First-principles data

compound & symmetry & case & method & DOS near E_F (about ±0.2 eV) [states/eV per atom] \\
\hline
Mo1 N1 W1(110) slab & I41md, tetragonal & 4.5-Å-thick slab & WC & 0.974 \\
FeB-type HfSi & Pnma & (001) surface, 5.2 Å film & LDA & 0.903 \\
VTaC2 & P4/mmm & (110) surface, 6.5 Å film & PBE & 0.661 \\
S2 Se2 Sn1 Ti1 & C2/m, monoclinic & - & r²SCAN & 0.221 \\
ordered MoS0.25Te1.75 & Pm, monoclinic & isolated sheet, 1-layer-thick film & optB86b-vdW & 0.322 \\
ordered Hf0.8Zr0.2N(010) slab & Immm, orthorhombic & 9.0-Å-thick slab & r²SCAN & 0.414 \\
Mo1 O5 W1(010) slab & Amm2, orthorhombic & 3.7-Å-thick slab & vdW-DF2 & 0.351 \\
Au1 Ni1 Sn2(11-20) slab & P-3m1, trigonal & 8.3-Å-thick slab & PBE & 0.726 \\